Simulation summary

formula; method; remark; result
gas-phase reaction Si(CH3)(NH2)3 + NH3 → Si(NH2)4 + CH4; transition-state theory with Eckart tunneling on ωB97M-V//ωB97X-D3(BJ); this method missed its lab check on rates; "base-10 logarithm of the limiting high-pressure rate constant k_∞ in cm³ molecule⁻¹ s⁻¹ at 100 °C -39.2; base-10 logarithm of the limiting high-pressure rate constant k_∞ in cm³ molecule⁻¹ s⁻¹ at 200 °C -34.0; base-10 logarithm of the limiting high-pressure rate constant k_∞ in cm³ molecule⁻¹ s⁻¹ at 300 °C -30.5; base-10 logarithm of the limiting high-pressure rate constant k_∞ in cm³ molecule⁻¹ s⁻¹ at 400 °C -28.1"
gas-phase reaction Ga(C2H5)(CH3O)2 + CH3OH → Ga(CH3O)3 + C2H6; transition-state theory with Eckart tunneling on r²SCAN-D4//ωB97X-D3(BJ); the same calculation in ωB97M-V missed its lab check on rates; "base-10 logarithm of the limiting high-pressure rate constant k_∞ in cm³ molecule⁻¹ s⁻¹ at 100 °C -20.7; base-10 logarithm of the limiting high-pressure rate constant k_∞ in cm³ molecule⁻¹ s⁻¹ at 200 °C -19.5; base-10 logarithm of the limiting high-pressure rate constant k_∞ in cm³ molecule⁻¹ s⁻¹ at 300 °C -18.7; base-10 logarithm of the limiting high-pressure rate constant k_∞ in cm³ molecule⁻¹ s⁻¹ at 400 °C -18.0"
gas-phase ligand-exchange reaction MoO2Cl2 + GeH4 → MoH(O)2Cl + GeH3Cl; transition-state theory with Eckart tunneling on CCSD(T)//ωB97X-D3(BJ); "not checked against measurements; its basis overbinds saddles with such heavy atoms, so the barrier is probably too low"; "base-10 logarithm of the limiting high-pressure rate constant k_∞ in cm³ molecule⁻¹ s⁻¹ at 100 °C -30.5; base-10 logarithm of the limiting high-pressure rate constant k_∞ in cm³ molecule⁻¹ s⁻¹ at 200 °C -26.8; base-10 logarithm of the limiting high-pressure rate constant k_∞ in cm³ molecule⁻¹ s⁻¹ at 300 °C -24.4; base-10 logarithm of the limiting high-pressure rate constant k_∞ in cm³ molecule⁻¹ s⁻¹ at 400 °C -22.7"
gas-phase reaction Sn(CH3)Cl3 + HCl → SnCl4 + CH4; transition-state theory with Eckart tunneling on PBE0-D3(BJ)//ωB97X-D3(BJ); the same calculation in ωB97M-V missed its lab check on rates; "base-10 logarithm of the limiting high-pressure rate constant k_∞ in cm³ molecule⁻¹ s⁻¹ at 100 °C -31.8; base-10 logarithm of the limiting high-pressure rate constant k_∞ in cm³ molecule⁻¹ s⁻¹ at 200 °C -28.0; base-10 logarithm of the limiting high-pressure rate constant k_∞ in cm³ molecule⁻¹ s⁻¹ at 300 °C -25.5; base-10 logarithm of the limiting high-pressure rate constant k_∞ in cm³ molecule⁻¹ s⁻¹ at 400 °C -23.6"
the gas-phase protolysis Ti(N(CH3)2)3Cp + N2H4 → Ti(N(CH3)2)3(NH2NH) + CpH; transition-state theory with Eckart tunneling on r²SCAN-D4//ωB97X-D3(BJ); "the same calculation in ωB97M-V missed its lab check on rates; part of the path wasn't followed, so the barrier may be higher"; "base-10 logarithm of the limiting high-pressure rate constant k_∞ in cm³ molecule⁻¹ s⁻¹ at 100 °C -22.2; base-10 logarithm of the limiting high-pressure rate constant k_∞ in cm³ molecule⁻¹ s⁻¹ at 200 °C -20.7; base-10 logarithm of the limiting high-pressure rate constant k_∞ in cm³ molecule⁻¹ s⁻¹ at 300 °C -19.6; base-10 logarithm of the limiting high-pressure rate constant k_∞ in cm³ molecule⁻¹ s⁻¹ at 400 °C -18.9"
formation of Rh(C2H5)Cl3I from RhCl3 and CH3CH2I by gas-phase oxidative addition; transition-state theory with Eckart tunneling on CCSD(T)//ωB97X-D3(BJ); "the same calculation in ωB97M-V missed its lab check on rates; a ground state's spin is unsure; needs a change of spin, so may be far slower; another path, which needs no crossing of spins, may set the rate; may be far slower at low pressure; backside and radical paths weren't searched; its basis overbinds saddles with such heavy atoms, so the barrier is probably too low"; "decadic logarithm of the infinite-pressure rate coefficient in cm³ s⁻¹ molecule⁻¹ for the triplet route at 100 °C -17.5; decadic logarithm of the infinite-pressure rate coefficient in cm³ s⁻¹ molecule⁻¹ for the triplet route at 200 °C -16.8; decadic logarithm of the infinite-pressure rate coefficient in cm³ s⁻¹ molecule⁻¹ for the triplet route at 300 °C -16.3; decadic logarithm of the infinite-pressure rate coefficient in cm³ s⁻¹ molecule⁻¹ for the triplet route at 400 °C -15.9"
the gas-phase protolysis WH2Cp2 + H2O2 → WH(OOH)Cp2 + H2; transition-state theory with Eckart tunneling on PBE0-D3(BJ)//ωB97X-D3(BJ); the same calculation in ωB97M-V missed its lab check on rates; "base-10 logarithm of the limiting high-pressure rate constant k_∞ in cm³ molecule⁻¹ s⁻¹ at 100 °C -41.3; base-10 logarithm of the limiting high-pressure rate constant k_∞ in cm³ molecule⁻¹ s⁻¹ at 200 °C -35.4; base-10 logarithm of the limiting high-pressure rate constant k_∞ in cm³ molecule⁻¹ s⁻¹ at 300 °C -31.6; base-10 logarithm of the limiting high-pressure rate constant k_∞ in cm³ molecule⁻¹ s⁻¹ at 400 °C -28.8"
the gas-phase protolysis W(CH3)6 + N2H4 → W(NH2NH)(CH3)5 + CH4; transition-state theory with Eckart tunneling on PBE0-D3(BJ)//ωB97X-D3(BJ); the same calculation in ωB97M-V missed its lab check on rates; "base-10 logarithm of the limiting high-pressure rate constant k_∞ in cm³ molecule⁻¹ s⁻¹ at 100 °C -24.1; base-10 logarithm of the limiting high-pressure rate constant k_∞ in cm³ molecule⁻¹ s⁻¹ at 200 °C -22.5; base-10 logarithm of the limiting high-pressure rate constant k_∞ in cm³ molecule⁻¹ s⁻¹ at 300 °C -21.4; base-10 logarithm of the limiting high-pressure rate constant k_∞ in cm³ molecule⁻¹ s⁻¹ at 400 °C -20.6"